Relaxed structures from a DFT study of the aqueous oxidation of the Ge-Si bond of GeH3-SiH3 (a cluster model of SiGe) by H2O2 with NH3; 3 further explicit waters, its parts already together

They can include metastable forms and fragments. Learned potentials proposed many of the starting structures.

The reactants' complex (1 Ge, 17 H, 1 N, 5 O and 1 Si atoms, singlet), relaxed in B3LYP-D4 in a continuum of water:
25
pbc="F F F"
Ge -0.683 -0.377 2.141
Si 0.91 -2.094 1.667
O 0.788 1.468 -2.29
O 1.118 0.187 -1.713
N 2.67 0.94 0.302
O -1.29 2.277 -0.785
O -3.115 0.305 -1.278
O -1.08 -1.446 -1.717
H -1.982 -0.577 1.338
H -1.041 -0.399 3.643
H -0.115 1.018 1.813
H 1.296 -2.102 0.235
H 0.338 -3.421 2.013
H 2.134 -1.883 2.485
H 0.01 1.768 -1.738
H 1.724 0.441 -0.914
H 2.112 1.25 1.102
H 3.253 1.733 0.023
H 3.306 0.216 0.645
H -2.001 1.599 -0.919
H -1.025 2.175 0.143
H -2.43 -0.391 -1.45
H -3.542 0.031 -0.451
H -0.273 -0.874 -1.693
H -1.08 -1.844 -2.6

The products' complex (1 Ge, 17 H, 1 N, 5 O and 1 Si atoms, singlet), relaxed in B3LYP-D4 in a continuum of water:
25
pbc="F F F"
Ge -2.122 -0.923 -1.892
Si -1.469 1.695 1.515
O -0.476 -0.791 -1.127
O -0.224 0.967 0.788
N 1.475 -0.76 1.889
O 0.987 -2.787 -0.065
O 1.816 2.233 -0.322
O 1.736 0.328 -2.398
H -2.526 0.476 -2.39
H -3.104 -1.448 -0.831
H -1.924 -1.919 -3.042
H -2.78 1.316 0.903
H -1.381 3.186 1.442
H -1.564 1.348 2.968
H -0.438 -0.102 -0.386
H 0.785 -0.022 1.519
H 1.396 -1.605 1.282
H 2.433 -0.398 1.854
H 1.25 -1.008 2.858
H 0.383 -2.134 -0.51
H 0.409 -3.507 0.23
H 1.529 3.116 -0.598
H 1.012 1.819 0.115
H 1.859 1.052 -1.745
H 0.938 -0.135 -2.057

An intermediate (1 Ge, 17 H, 1 N, 5 O and 1 Si atoms, singlet), relaxed in B3LYP-D4 in a continuum of water:
25
pbc="F F F"
Ge 2.047 1.301 -1.027
Si -0.023 1.131 -2.265
O -2.146 0.059 -0.688
O -0.725 0.378 -0.6
N -0.561 1.394 1.914
O -1.91 -2.697 -0.948
O 0.383 -1.873 0.371
O 0.552 -0.996 2.981
H 2.584 2.755 -1.118
H 2.083 0.93 0.478
H 3.14 0.428 -1.701
H -1.06 2.203 -2.168
H -0.435 -0.136 -2.944
H 0.675 1.731 -3.52
H -2.14 -0.921 -0.825
H -0.638 1.093 0.897
H -1.487 1.617 2.292
H 0.04 2.22 1.989
H -0.14 0.6 2.447
H -1.068 -2.656 -0.441
H -2.526 -3.185 -0.38
H 1.233 -2.049 -0.062
H 0.061 -1.01 -0.016
H 1.478 -0.92 3.256
H 0.583 -1.396 2.078
